formula  case  method  remark  result
(110) face of bare tungsten  ordered monolayer of the thiol C6H5F9S (R-SH → RS* + ½ H2, R = 1H,1H,2H,2H-perfluorohexyl)  optB88-vdW on rev-vdW-DF2 geometries  this kind of calculation missed its lab check  most stable coverage by energy per molecule (among 2.36, 2.83 and 3.54) 2.36 molecules/nm²
reaction Ru(acac)* → Ru(CH3C(O)CHC(CH2)O)* + H* on Ru(10-11)  acac: acetylacetonate  RPBE//rev-vdW-DF2  close to its periodic image, so may depend on the cell's size; the barrier may be too low, as DFT didn't follow the whole path  activation energy from the adsorbed reactant 0.51 eV